Computed values

When GeSn2Te4 [P-1] is calculated with DFT (PBEsol), the N(E) within ~0.4 eV of E_F is 0.387 states/eV per atom.
We ran r2SCAN-L on a Pd atom occupying a Co lattice site (Pd_{Co}) in Co3V [Pm-3m] (on 1 of 24 sublattice sites) and found that its N(E) within ~0.4 eV of E_F is 0.929 states/eV per atom.
When Au2EuGe2 [I4/mmm] is calculated with DFT (PBEsol), the N(E) within ~0.4 eV of E_F is 1.570 states/eV per atom, the spin polarisation of the electronic states near the Fermi level is 80.43 % and the max. atomic spin moment m_s is 6.776 Bohr magnetons.
We ran r2SCAN meta-GGA on AlFr2Sb2 [C2/c] (remark: doubtful: the average over energy may be far from the value at the Fermi level itself, and can even change the other way) and found that its N(E) within ~0.4 eV of E_F is 0.786 states/eV per atom.
When a C atom occupying a N lattice site (C_{N}) in Ca2N [R-3m] (on 1 of 16 sublattice sites) is calculated with SCAN+rVV10, the N(E) within ~0.4 eV of E_F is 0.305 states/eV per atom.
When the neutral P vacancy (V_{P}) (next to 3 Pt) in La2P2PdPt [P-6m2] (calculated in a cell of 24 atoms) is calculated with rev-vdW-DF2, the N(E) within ~0.4 eV of E_F is 0.432 states/eV per atom.
We ran SOGGA on a Na atom occupying a W lattice site (Na_{W}) in beta-P2W (on 1 of 12 sublattice sites) and found that its N(E) within ~0.4 eV of E_F is 0.239 states/eV per atom.
We ran rev-vdW-DF2 on Nb substituting for Zr in ZrPdAs [P31m] (1 in 9) and found that its N(E) within ~0.4 eV of E_F is 0.601 states/eV per atom.
We ran DFT (PBEsol) on ordered Ir3Sn0.75Ge0.25 [P-42m] and found that its N(E) within ~0.4 eV of E_F is 0.699 states/eV per atom.
When a neutral O interstitial (O_{i}) in BiSn3Te4 [R-3m] (calculated in a cell of 32 atoms) is calculated with DFT (PBEsol), the N(E) within ~0.4 eV of E_F is 0.348 states/eV per atom.
We ran rev-vdW-DF2 on a neutral Al vacancy in Ca2Rh4AlSi3 [P-4m2] (40-atom cell) and found that its N(E) within ~0.4 eV of E_F is 0.414 states/eV per atom.
We ran GAM on a Pt atom occupying an Au lattice site (Pt_{Au}) (next to 12 Pd) in Au3Pd8 [C2/m] (on 1 of 9 sublattice sites) and found that its N(E) within ~0.4 eV of E_F is 1.508 states/eV per atom.
We ran r2SCAN+SOC on Sb2VZr6 [P31m] and found that its N(E) within ~0.4 eV of E_F is 0.816 states/eV per atom.
When an In atom occupying a Pd lattice site (In_{Pd}) in Ba4CuPdZn2 [P-6m2] (on 1 of 4 sublattice sites) is calculated with DFT (PBEsol), the N(E) within ~0.4 eV of E_F is 0.823 states/eV per atom.
When the neutral Sc vacancy (V_{Sc}) (site 1 of 2) in HfSc3Zn4 [P4/mmm] (calculated in a cell of 32 atoms) is calculated with BEEF-vdW, the N(E) within ~0.4 eV of E_F is 0.863 states/eV per atom.
We ran PBEsol+SOC on PuSb2(110) [Cmce] (slab thickness = 4.3 Å) and found that its N(E) within ~0.4 eV of E_F is 1.744 states/eV per atom, its max. atomic spin moment m_s is 4.626 Bohr magnetons and its highest atom-resolved orbital moment m_L in absolute value is 2.778 Bohr magnetons.
When an As atom occupying a Sn lattice site (As_{Sn}) in Mn3Sn [P63/mmc] (on 1 of 6 sublattice sites) is calculated with DFT-LDA, the N(E) within ~0.4 eV of E_F is 1.181 states/eV per atom, the spin polarisation of the electronic states near the Fermi level is 19.91 %, the total spin magnetic moment of the cell is 31.3 Bohr magnetons and the max. atomic spin moment m_s is 1.919 Bohr magnetons.
We ran rMS-RPBEl on Mn2Rh3Sb [P-3m1] and found that its N(E) within ~0.4 eV of E_F is 0.418 states/eV per atom, its spin polarisation of the electronic states near the Fermi level is 17.83 % and its max. atomic spin moment m_s is 3.933 Bohr magnetons.
We ran DFT-LDA on Ni4TaZr [F-43m] and found that its N(E) within ~0.4 eV of E_F is 1.184 states/eV per atom.
When Ag6La7NdRh2 [Fmm2] is calculated with HSE06 hybrid DFT, the N(E) within ~0.4 eV of E_F is 0.699 states/eV per atom, the spin polarisation of the electronic states near the Fermi level is -0.11 % and the max. atomic spin moment m_s is 1.030 Bohr magnetons.
We ran DFT-LDA on the neutral Se vacancy (V_{Se}) in Sc3Se [Pnma] (calculated in a cell of 32 atoms) and found that its N(E) within ~0.4 eV of E_F is 1.236 states/eV per atom.
When Ca2Ir3Si [R-3m] is calculated with DFT (PBEsol), the N(E) within ~0.4 eV of E_F is 0.671 states/eV per atom.
When Li substituting for Au in SrAu3Ag2 [P6/mmm] (1 in 18) is calculated with HSE06 hybrid DFT, the N(E) within ~0.4 eV of E_F is 0.322 states/eV per atom.
We ran DFT-LDA on Bi2Te3-type In2Te3 [R-3m] and found that its N(E) within ~0.4 eV of E_F is 0.382 states/eV per atom.
We ran HSEsol on A15 IrTi3 [Pm-3n] and found that its N(E) within ~0.4 eV of E_F is 0.871 states/eV per atom.
We ran DFT-LDA on Ti substituting for Sc in ScZrCoGe2 [C2/m] (25% Ti) and found that its N(E) within ~0.4 eV of E_F is 0.654 states/eV per atom.
When a Pt atom occupying a Co lattice site (Pt_{Co}) (site 2 of 2) in Co2FeNiSe6 [R3] (on 1 of 6 sublattice sites) is calculated with HSE06 hybrid DFT, the N(E) within ~0.4 eV of E_F is 0.334 states/eV per atom.
When Sr substituting for Ca in BaCaAg2Zn2 [C2/m] (1 in 4) is calculated with vdW-DF3-opt2, the N(E) within ~0.4 eV of E_F is 0.673 states/eV per atom.
When an As atom occupying a Sn lattice site (As_{Sn}) in D019 SnTi3 [P63/mmc] (on 1 of 6 sublattice sites) is calculated with HSE12s, the N(E) within ~0.4 eV of E_F is 0.815 states/eV per atom.
When a vanadium atom occupying a Ti lattice site in C11b PdTi2 (dopant: V, 10%) is calculated with HSE06 hybrid DFT (remark: doubtful: the average over energy may be far from the value at the Fermi level itself, and can even change the other way), the N(E) within ~0.4 eV of E_F is 0.521 states/eV per atom.
We ran HSE12s on the neutral N vacancy (V_{N}) (next to 2 Ca, 3 Hf and 1 Sc) in CaHf2N4Sc [Imma] (calculated in a cell of 32 atoms) and found that its N(E) within ~0.4 eV of E_F is 0.166 states/eV per atom.
When a neutral Sb-on-Ca antisite defect (Sb_{Ca}) (9-fold site) in Ca3Cu2Mn2Sb4 [P-3m1] (calculated in a cell of 33 atoms) is calculated with DFT (PBEsol), the N(E) within ~0.4 eV of E_F is 0.387 states/eV per atom, the spin polarisation of the electronic states near the Fermi level is -1.29 %, the total spin magnetic moment of the cell is 0.631 Bohr magnetons and the max. atomic spin moment m_s is 3.789 Bohr magnetons.